Simulation summary

crystal; space group; theory; remark; net magnetization [μ_B/atom]; lab value
Ta5N3; P2_1, no. 4; r2SCAN; -; 0.00; -
Y3MoN5; Pnma, no. 62; HSE06; -; 0.00; -
TiTaF7; Imma; r2SCAN+U+rVV10; -; 0.22; -
RuSi2O7; P2_1/m, no. 11; r2SCAN+rVV10; the magnetic order is undecided; 0.00; -
NiZr2O5; Cmmm, no. 65; r2SCAN+U; -; 0.00; -
Sr2YAlO5; Ima2, no. 46; r2SCAN; -; 0.00; -
InMo2N3; P2_1, no. 4; r2SCAN+rVV10; -; 0.00; -
Cd2Cr4TeS7; R3m; r2SCAN; -; 0.86; -
V4SiAs4; P2_1/m, no. 11; r2SCAN+rVV10; -; 0.00; -
CaSiAs2S6; P2_1/c, no. 14; r2SCAN; -; 0.00; -
NiBe3O; P-4m2, no. 115; r2SCAN; the magnetic order is undecided; 0.00; -
Bi4O2(SO4)S3; C2, no. 5; r2SCAN+rVV10; -; 0.00; -
Ca3TiOS4; Pnnm; r2SCAN; -; 0.00; -
PdSiS3; C2/m; rev-vdW-DF2; -; 0.00; -
Ge2Sb2S5; P-3m1, no. 164; optB86b-vdW; -; 0.00; -
TiV3N4; Cmmm; r2SCAN; -; 0.00; -
Sr2MoO4; P21/c; r2SCAN+U; -; 0.29; -
VSBr; P21/m; r2SCAN+rVV10; the magnetic order is undecided; 0.67; -
Y4CoPd3Sb4; P-43m, no. 215; r2SCAN+rVV10; -; 0.00; -
LaYGa2O6; Pmn2_1, no. 31; r2SCAN+rVV10; -; 0.00; -
LaAu3O6; C2/c, no. 15; r2SCAN; -; 0.00; -
BeGaSiP3; Cc, no. 9; r2SCAN+rVV10; -; 0.00; -
zinc(II) oxide; P6_3/mmc, no. 194; r2SCAN; -; 0.00; "ZnO (P63mc): saturation moment per atom 0.0045 μB (298 K, defect-induced magnetism, 480 nm thick film, maximum versus thickness; bulk is diamagnetic, SQUID magnetometry)"
KNaTiF6; Pnma; r2SCAN; -; 0.00; -